First-principles data

At the r2SCAN level, a Zn atom (bonded to 4 O; 2.65 Å from the defect) at interstitial H (charge -1; as a hydroxyl; nearest metals Zn at 2.5 Å, In at 2.5 Å, In at 2.6 Å, Zn at 2.6 Å and In at 3.6 Å) in low-density non-crystalline InGaZnO4 (mass density 5.24 g/cm³) (remark: such values missed their lab check; a learned potential made the glass; metals trap two of the electrons, and in HSE06 such forms are almost never as stable as charge +1; includes a lasting rearrangement of the glass) shows a ⁶⁷Zn NMR quadrupolar coupling parameter C_Q of 25.4 MHz and a quadrupolar asymmetry of 0.72.
At the r2SCAN level, a Zn atom (bonded to 4 O; 3.03 Å from the defect) at an O vacancy (charge +2; the missing O was bonded to 2 Ga and 1 Zn; nearest metals Ga at 1.8 Å, Zn at 2.0 Å, Ga at 2.7 Å, Zn at 3.0 Å and Zn at 3.5 Å) in non-crystalline In–Ga–Zn oxide with [In]:[Ga]:[Zn] = 1:3:6 (remark: such values missed their lab check; a learned potential made the glass; includes a lasting rearrangement of the glass; the sign means little, as η is near 1) shows a ⁶⁷Zn NMR quadrupolar coupling parameter C_Q of -19.8 MHz and a quadrupolar asymmetry of 0.92.
At the LAK on r²SCAN geometries level, a Zn atom (bonded to 5 O at 2.00 to 2.24 Å) in amorphous In-Ga-Zn oxide (In:Ga:Zn = 1:1:4) (defect-free, quenched sample 1) (remark: such values missed their lab check; a learned potential made the glass) shows a ⁶⁷Zn NMR quadrupolar coupling parameter C_Q of 13.9 MHz.
According to HSE06 on r²SCAN geometries, a Zn atom (bonded to 4 O at 1.93 to 2.14 Å) in non-crystalline In–Ga–Zn oxide with [In]:[Ga]:[Zn] = 2:2:1 (defect-free, quenched sample 3) (remark: such values missed their lab check; a learned potential made the glass) has a ⁶⁷Zn NMR quadrupolar coupling parameter C_Q of 21.3 MHz.
According to r2SCAN, a Zn atom (bonded to 4 O; 3.05 Å from the defect) at an O vacancy holding one H (charge -1; as H on metal; the missing O was bonded to 3 In and 1 Zn; nearest metals In at 2.0 Å, In at 2.1 Å, Zn at 2.3 Å, In at 2.5 Å and Zn at 3.3 Å) in non-crystalline In–Ga–Zn oxide with [In]:[Ga]:[Zn] = 2:1:1 (remark: such values missed their lab check; a learned potential made the glass; it may ionize in a larger cell; metals trap two of the electrons, and in HSE06 such forms are almost never as stable as charge +1; includes a lasting rearrangement of the glass) has a ⁶⁷Zn NMR quadrupolar coupling parameter C_Q of 23.5 MHz and a quadrupolar asymmetry of 0.78.
At the LAK on r²SCAN geometries level, a Zn atom (neighbours O at 1.88, 1.93 and 2.16 Å; H at 1.67 Å; nearest metal In at 3.00 Å; 1.67 Å from the defect) at interstitial H (charge -1; as H on metal; nearest metals Zn at 1.7 Å, Zn at 1.9 Å, In at 2.2 Å, Zn at 2.7 Å and Ga at 3.5 Å) in non-crystalline In–Ga–Zn oxide with [In]:[Ga]:[Zn] = 1:1:2 (remark: such values missed their lab check; a learned potential made the glass; usually not the lowest form at this charge) shows a ⁶⁷Zn NMR quadrupolar coupling parameter C_Q of 31.6 MHz and a quadrupolar asymmetry of 0.38.
At the LAK on r²SCAN geometries level, a Zn atom (bonded to 5 O at 2.01 to 2.15 Å) (the higher in coupling of 2 such) in amorphous indium zinc oxide with an atomic In:Zn ratio of 1:3 (defect-free, quenched sample 2) (remark: such values missed their lab check; a learned potential made the glass) shows a ⁶⁷Zn NMR quadrupolar coupling parameter C_Q of 27.7 MHz.
At the LAK on r²SCAN geometries level, a Zn atom (bonded to 4 O; 2.98 Å from the defect) (the lower in coupling of 2 such) at an O vacancy (charge 0; the missing O was bonded to 2 In and 2 Zn; nearest metals In at 1.5 Å, Zn at 1.9 Å, In at 2.6 Å, Zn at 3.0 Å and Zn at 3.0 Å) in amorphous indium zinc oxide with an atomic In:Zn ratio of 1:2 (remark: such values missed their lab check; a learned potential made the glass) shows a ⁶⁷Zn NMR quadrupolar coupling parameter C_Q of 17.3 MHz.
At the r2SCAN level, a Zn atom (bonded to 5 O at 1.95 to 2.21 Å) in non-crystalline In–Ga–Zn oxide with [In]:[Ga]:[Zn] = 1:2:1 (defect-free, quenched sample 2) (remark: such values missed their lab check; a learned potential made the glass) shows a ⁶⁷Zn NMR quadrupolar coupling parameter C_Q of -22.3 MHz and a quadrupolar asymmetry of 0.75.
According to HSE06 on r²SCAN geometries, a Zn atom (bonded to 4 O; 3.39 Å from the defect) at an O vacancy holding one H (charge -1; as H on metal; the missing O was bonded to 1 In, 1 Ga and 2 Zn; nearest metals Zn at 1.6 Å, In at 2.0 Å, In at 2.2 Å, Zn at 2.3 Å and Ga at 3.0 Å) in non-crystalline In–Ga–Zn oxide with [In]:[Ga]:[Zn] = 4:2:3 (remark: such values missed their lab check; a learned potential made the glass; it may ionize in a larger cell; metals trap two of the electrons, and in HSE06 such forms are almost never as stable as charge +1; the sign means little, as η is near 1) has a ⁶⁷Zn NMR quadrupolar coupling parameter C_Q of -15.3 MHz.
At the LAK on r²SCAN geometries level, a Zn atom (bonded to 5 O; 3.35 Å from the defect) at interstitial H (charge -1; as H on metal; nearest metals In at 1.8 Å, In at 2.1 Å, Zn at 2.3 Å, In at 3.2 Å and In at 3.3 Å) in amorphous In-Ga-Zn oxide (In:Ga:Zn = 5:1:3) (remark: such values missed their lab check; a learned potential made the glass; usually not the lowest form at this charge; includes a lasting rearrangement of the glass) shows a ⁶⁷Zn NMR quadrupolar coupling parameter C_Q of 10.1 MHz.
According to r2SCAN, a Zn atom (bonded to 4 O; 3.55 Å from the defect) at interstitial H (charge -1; as H on metal; nearest metals Zn at 1.7 Å, Zn at 1.8 Å, In at 2.8 Å, Zn at 2.9 Å and Zn at 3.1 Å) in amorphous indium zinc oxide with an atomic In:Zn ratio of 1:1 (remark: such values missed their lab check; a learned potential made the glass; usually not the lowest form at this charge) has a ⁶⁷Zn NMR quadrupolar coupling parameter C_Q of 42.9 MHz and a quadrupolar asymmetry of 0.83.
At the LAK on r²SCAN geometries level, a Zn atom (bonded to 4 O; 2.11 Å from the defect) at an O vacancy (charge +2; the missing O was bonded to 1 In, 1 Ga and 2 Zn; nearest metals Zn at 2.1 Å, Zn at 2.2 Å, In at 2.4 Å, Ga at 2.5 Å and In at 3.0 Å) in non-crystalline In–Ga–Zn oxide with [In]:[Ga]:[Zn] = 2:1:3 (remark: such values missed their lab check; a learned potential made the glass) shows a ⁶⁷Zn NMR quadrupolar coupling parameter C_Q of 21.9 MHz.
At the LAK on r²SCAN geometries level, a Zn atom (bonded to 4 O; 2.39 Å from the defect) at interstitial H (charge +1; as a hydroxyl; nearest metals Zn at 2.4 Å, Zn at 2.6 Å, Zn at 2.6 Å, Zn at 3.0 Å and Ga at 3.0 Å) in amorphous gallium zinc oxide with an atomic Ga:Zn ratio of 1:5 (remark: such values missed their lab check; a learned potential made the glass) shows a ⁶⁷Zn NMR quadrupolar coupling parameter C_Q of -12.0 MHz.
At the LAK on r²SCAN geometries level, a Zn atom (with a share of the trapped electrons; neighbours O at 1.95, 1.98 and 1.98 Å; nearest metal Zn at 2.59 Å; 2.32 Å from the defect) at interstitial H (charge -1; as a hydroxyl; nearest metals Zn at 2.3 Å, Zn at 2.4 Å, Ga at 2.6 Å, Ga at 2.6 Å and Ga at 2.9 Å) in amorphous gallium zinc oxide with an atomic Ga:Zn ratio of 1:2 (remark: such values missed their lab check; a learned potential made the glass; metals trap two of the electrons, and in HSE06 such forms are almost never as stable as charge +1) shows a ⁶⁷Zn NMR quadrupolar coupling parameter C_Q of 18.1 MHz and a quadrupolar asymmetry of 0.54.
According to LAK on r²SCAN geometries, a Zn atom (bonded to 4 O; 3.12 Å from the defect) at interstitial H (charge -1; as H on metal; nearest metals Zn at 1.8 Å, In at 1.9 Å, In at 2.8 Å, Zn at 3.1 Å and Ga at 3.3 Å) in non-crystalline In–Ga–Zn oxide with [In]:[Ga]:[Zn] = 3:1:2 (remark: such values missed their lab check; a learned potential made the glass; usually not the lowest form at this charge) has a ⁶⁷Zn NMR quadrupolar coupling parameter C_Q of -15.8 MHz.
According to r2SCAN, a Zn atom (bonded to 5 O; 3.89 Å from the defect) at an O vacancy holding one H (charge +1; as H on metal; the missing O was bonded to 1 In and 3 Zn; nearest metals Zn at 1.9 Å, Zn at 2.0 Å, In at 2.4 Å, Zn at 2.8 Å and Zn at 3.1 Å) in amorphous indium zinc oxide with an atomic In:Zn ratio of 1:5 (remark: such values missed their lab check; a learned potential made the glass) has a ⁶⁷Zn NMR quadrupolar coupling parameter C_Q of 21.1 MHz and a quadrupolar asymmetry of 0.45.
According to LAK on r²SCAN geometries, a Zn atom (bonded to 5 O; 3.20 Å from the defect) at interstitial H (charge -1; as H on metal; nearest metals Ga at 1.6 Å, Ga at 2.1 Å, Ga at 2.9 Å, Zn at 3.1 Å and Zn at 3.2 Å) in amorphous gallium zinc oxide with an atomic Ga:Zn ratio of 2:1 (remark: such values missed their lab check; a learned potential made the glass; usually not the lowest form at this charge; includes a lasting rearrangement of the glass) has a ⁶⁷Zn NMR quadrupolar coupling parameter C_Q of -13.3 MHz.